Calculated properties

HSE06-D3//r2SCAN+rVV10 gives atomic O adsorbed on α-quartz SiO2(10-10) with 7.6 vicinal silanols per nm² (adsorbate density 0.76 nm^-2) (remark: the same calculation in r2SCAN+rVV10 missed its lab check; at best metastable, as a reacted form is lower in r2SCAN+rVV10; a bond of the surface opens) an E_ads (negative for stable adsorption) of -0.94 eV and an adsorption energy per half O2 molecule consumed, free O2 as reference of 1.78 eV.
r2SCAN molecular dynamics predicts that one impact of a neutral 25 eV Ar atom on Si(100)-(2×1), with one F on each dimer atom (incident along the normal, on a line that passes 1.31 Å from Si 2.5 Å below the top and 0.63 Å from Si 3.9 Å below the top, slab at 0 K, depths below the host's highest atom, negative above it) (remark: one trajectory, not a mean) has a kinetic energy (KE) of the substrate atoms at a simulation time of 524.6 fs of 4.47 eV.
r2SCAN+rVV10 predicts that Hf0.5Zr0.5O2:Ge (Pca2₁, Ge on 6.25% of cation sites) ((001)-oriented film at +1% biaxial strain, single Hf15Zr15Ge2O64 special quasirandom structure) (remark: not checked against measurements) has an ε_r^S (static, mean) of 25.7, an out-of-plane static dielectric constant at fixed strain of 27.8, a mean electronic dielectric constant of 4.83, a clamped static relative permittivity along a (long axis) of 19.9, a constant-strain static dielectric constant, b-axis component of 29.5 and a static dielectric constant along the polar c axis at fixed strain of 27.8.
TASK predicts that a regular As-As bond near the interface of Al2O3 on As-terminated In0.5Ga0.5As(001) (1.2 Å into the In0.5Ga0.5As from interface 1, the upper As-terminated (001) face of In0.5Ga0.5As against Al2O3, at a site bonded to 1 As + 1 Ga + 1 In) (remark: one site in one model; the same calculation in HSE06 missed its lab check) has a U_eff (q = +1) of 0.12 eV.
PBE0-D3(BJ) on r2SCAN+rVV10 geometries gives the reaction Si-N + H2O → Si-OH + H-N of one molecule with one Si-N bond in Si2N2O in non-crystalline form (attack at the Si of one SiN4 unit, 1.75 Å bond taken as typical, leaving N shared by 3 Si at 109° and 121° to this bond) (remark: barely checked against measurements; a learned potential made the glass; probably about 0.2 eV too low, to judge by coupled cluster on molecules; the attacked bond doesn't fully break) a transition-state energy relative to the gas-phase molecule and pristine glass of 2.04 eV and an activation energy relative to the molecule's lowest-energy state next to the bond of 2.33 eV.
HISS predicts that nitrogen substituting for oxygen in amorphous gallium zinc oxide with Ga:Zn = 1:5 (averaged over sites) (remark: a learned potential made the glass; not checked against measurements, and a related check on crystals missed; a single hole may be bound too weakly) has a defect correlation energy U_eff of 0.62 eV.
r2SCAN predicts that an In atom (bonded to 5 O; 3.83 Å from the defect) at an O vacancy holding one H (charge +1; as H on metal; the missing O was bonded to 2 In and 1 Ga; nearest metals Ga at 2.0 Å, In at 2.4 Å, In at 2.7 Å, In at 3.1 Å and In at 3.3 Å) in amorphous In-Ga-Zn-O (In:Ga:Zn = 10:1:1) (remark: not checked against measurements; a learned potential made the glass; without the cell's charged background, about 0.2 eV higher per unit of positive charge; with the core hole its sign may differ) has an In 1s binding energy shift without final-state effects, relative to the In average in the defect-free film of -0.20 eV and an In 1s binding energy shift in the initial-state approximation, relative to the same atom without the defect of 0.03 eV.
scalar-relativistic r2SCAN predicts that an isolated neutral Al–Ca atom pair (lowest state identified, spin-unrestricted SCF) has a N↑ − N↓ at 0.45 Å separation of 1, a N↑ − N↓ at 0.5 Å separation of 1, a N↑ − N↓ at 0.6 Å separation of 1, a N↑ − N↓ at 0.7 Å separation of 1, a N↑ − N↓ at 0.8 Å separation of 1 and a N↑ − N↓ at 0.9 Å separation of 3.
rev-vdW-DF2 predicts that the band of the O-H stretch of hydrogen-bonded OH bonded to two Hf (one mode per cell) at the reacting site after the step O-H* + SiMe2(NMe2)2 → O-SiMe2(NMe2)* + HNMe2 on hydroxylated monoclinic HfO2(-111) with terminal and bridging OH densities of 2.3 and 2.3 nm⁻² respectively (simulation cell of 1.3 nm²) (remark: not checked against measurements; the product may have lower forms) has an infrared intensity I_⊥ (per cell, field perpendicular to the surface plane) of 27 km/mol.
RPBE//rev-vdW-DF2 predicts that the (102) surface of PtSi (Pnma) (outer planes as cut: Si/Si/Pt/Si at depths of 0.0/0.1/0.3/0.4 Å, axes: 5.7 × 3.6 × 6.0 Å) (remark: not checked against measurements) has a surface energy per unit area (at mid-range chemical potentials) of 1.6 J/m2.
r2SCAN + a Boltzmann size-effect model predicts that B2 AuZn (Pm-3m, No. 221) (orientation-averaged, single crystal, diffuse surface scattering (p = 0)) (remark: not checked against measurements; its bulk resistivity comes from a calculation that missed its lab check; the phonons aren't converged; the lattice has imaginary phonons at 295 K in one or more functionals) has a line resistivity at 295 K (5 nm CD, aspect ratio 1) of 27.0 uOhm cm, a line resistivity at 295 K (10 nm CD, aspect ratio 1) of 18.7 uOhm cm, a line resistivity at 295 K (20 nm CD, aspect ratio 1) of 14.5 uOhm cm and a line resistivity at 295 K (50 nm CD, aspect ratio 1) of 12.0 uOhm cm.
RPBE gives a cadmium-on-cobalt substitution in fluorite-type CoSi2 (remark: not checked against measurements) a relaxation volume of 17.3 Å3, a biaxial strain coefficient of the formation energy, (001) plane, tensile strain positive of -138 meV/% and a strain derivative of the defect formation energy under uniaxial tension along [100] of -43 meV/%.
transition-state theory on r2SCAN+rVV10 gives bis(ethylbenzene)molybdenum adsorbed on a full inhibitor layer of pyridine (bound by pyridine → C5H4N* + ½ H2; 4.7 per nm²) on clean W(110) surface (1.48 nm² surface unit cell, gas-phase pressure of 10 Pa) (remark: not checked against measurements; a structure isn't fully relaxed; with estimated vibrations) a log10 θ_eq of the intact molecule at 250 °C, neglecting reactions of -7.9.
DD-RSH-CAM gives a potassium-on-indium substitution in ordered In0.125Al0.875N (Cm, No. 8) (chemically ordered alloy) a (+2/+1) CTL above the VBM of 1.17 eV, a (+2/+1) CTL below the CBM of 4.06 eV, a (+1/0) CTL above the VBM of 1.82 eV, a (+1/0) CTL below the CBM of 3.41 eV, a (0/−1) CTL above the VBM of 2.42 eV and a (0/−1) CTL below the CBM of 2.80 eV.
LAK on r2SCAN geometries gives an O atom (bonded to 3 In at 2.07 to 2.15 Å) in low-density amorphous structure of InGaZnO4 at 5.24 grams per cubic centimetre (defect-free, melt-quenched sample 6) (remark: such values missed their lab check; a learned potential made the glass) an electric quadrupole coupling constant C_Q of the O-17 nucleus of 4.31 MHz.
ωB97M-V//ωB97X-D3(BJ) gives the gas-phase dissociation InH(OMe)2⁺ (rearranged) → InH(OMe) + OCH3⁺ (rearranged) (remark: not checked against measurements) a dissociation energy D_0 of 2.03 eV.